DFT results

zircon lutetium orthovanadate, +3% biaxial strain in the (001) plane, other dimensions held
functional: GGA-PBEsol
directionally averaged hole effective mass (harmonic mean): 4.778 m_0
elastic strain energy: 19.20 meV/atom
mean biaxial stress (tension positive): 7.762 GPa

Cd3PbS2Te2 (R3m, No. 160)
functional: MS0
directionally averaged hole effective mass (harmonic mean): 0.324 m_0

AgAuZnSiS4 (I-4, No. 82)
functional: GGA-PBEsol
remark: doubtful
directionally averaged hole effective mass (harmonic mean): 0.346 m_0

C2HBr5 (Pnma), at 1.5 GPa
functional: optB88-vdW
directionally averaged hole effective mass (harmonic mean): 2.011 m_0

Li3AgLu4S8 (P-3m1, No. 164)
functional: DFT-LDA
directionally averaged hole effective mass (harmonic mean): 0.346 m_0

Zn2SnTe4 (I-42m, No. 121)
functional: r²SCAN
directionally averaged hole effective mass (harmonic mean): 0.276 m_0

PbMg4Se2Te3 (I-4m2, No. 119)
functional: r²SCAN
directionally averaged hole effective mass (harmonic mean): 1.298 m_0

PF3 (Ama2), at 8 GPa
functional: r2SCAN+D3(BJ)
remark: doubtful
directionally averaged hole effective mass (harmonic mean): 5.286 m_0

CsO2Cl (Cmcm), +3% biaxial strain in the (100) plane, other dimensions held
functional: GLLB-SC
remark: doubtful: the differences between the cells may be largely numerical noise or rounding
directionally averaged hole effective mass (harmonic mean): 2.907 m_0

HfZr3SnO10 (R3m)
functional: SCAN
directionally averaged hole effective mass (harmonic mean): 0.879 m_0

InSnS3 (C2/m, No. 12)
functional: rev-vdW-DF2
directionally averaged hole effective mass (harmonic mean): 0.659 m_0

Cd2Be3Se5 (I-4m2, No. 119)
functional: revTPSS
directionally averaged hole effective mass (harmonic mean): 0.348 m_0